First-principles data

| Compound | Case | Method | Remark | Result |
|---|---|---|---|---|
| gas-phase reaction HN(CH3)2 → CH3NH + CH3 | - | a collision-limit estimate on ωB97M-V//PBE0-D3(BJ) with Lindemann falloff | not checked against measurements | decadic logarithm of the maximum rate coefficient in s⁻¹ at 300 °C in 100 Pa of N₂ -12.4 |
| one niobium atom on a free-standing graphene sheet with a four-atom vacancy (a carbon atom and its three bonded neighbours removed) | - | r2SCAN+rVV10 | this method missed its lab check | adsorption energy at the most stable site, relative to the isolated atom (positive = bound) 6.37 eV; most favourable site energy per Nb atom relative to bulk Nb 0.39 eV; energy relative to an adatom on the pristine sheet at its deepest site -5.13 eV |
| amorphous In-Ga-Zn oxide (In:Ga:Zn = 1:3:2) | Zn atom (bonded to 4 O; 3.38 Å from the defect) at an O vacancy holding one H (charge +1; as H on metal; the missing O was bonded to 1 In, 1 Ga and 1 Zn; nearest metals Zn at 1.7 Å, Ga at 2.0 Å, In at 2.6 Å, Ga at 3.1 Å and Ga at 3.2 Å) | r2SCAN | such values missed their lab check; a learned potential made the glass | C_Q (e²qQ/h) of ⁶⁷Zn 12.3 MHz; asymmetry ηQ of the quadrupole coupling tensor 0.48 |
| gas-phase ion-pair formation e⁻ + BCl2(OiPr) → BCl2⁻ + OiPr⁺ (rearranged) + e⁻ | - | PBE0-D3(BJ)//ωB97X-D3(BJ) | not checked against measurements | minimum energy thermochemically required for the reaction at 0 K 10.16 eV |
| MoCpN adsorbed on Mo(111) | - | rev-vdW-DF2 | - | nearest-neighbor distance from adsorbate Mo to surface Mo 2.51 Å; shortest N–Mo bond length between adsorbate and surface 2.00 Å; longest Mo-C bond length in the adsorbate 2.38 Å; maximum C-C bond length within the adsorbate 1.44 Å; molybdenum–nitrogen bond length in the adsorbate 1.94 Å |
| the gas-phase dissociative ionization e⁻ + NiBr → Ni + Br⁺ + 2 e⁻ | - | CCSD(T)//ωB97X-D3(BJ) | not checked against measurements; includes a large, rough spin-orbit shift | minimum energy thermochemically required for the reaction at 0 K 15.05 eV |
| zircon-type hafnium(IV) silicate | Al-on-Si substitution, charge +1, spin 1, about C2 symmetry, nucleus: Al with 4 O at 1.68 to 1.79 Å, part of the defect, 1.79 Å from the atom with the most spin | DD-PBE0 on HSE06 geometries | a lower, rearranged state exists; the isotropic part lacks core polarization | isotropic component of the aluminum-27 hyperfine interaction -22.5 MHz; axial hyperfine coupling constant b of ²⁷Al with A∥ = a + 2b 0.85 MHz |
| amorphous In-Ga-Zn oxide (In:Ga:Zn = 2:1:1) | 13 O atoms (those within 4 Å of the defect) at an O vacancy holding one H (charge +1; as H on metal; the missing O was bonded to 1 In, 1 Ga and 1 Zn; nearest metals Zn at 1.7 Å, In at 2.1 Å, Ga at 2.5 Å, Ga at 3.0 Å and Zn at 3.6 Å) | r2SCAN | not checked against measurements; a learned potential made the glass; includes a lasting rearrangement of the glass; without the cell's charged background, about 0.2 eV higher per unit of positive charge | mean O 1s binding energy shift in the initial-state approximation, relative to the same atoms without the defect 0.21 eV |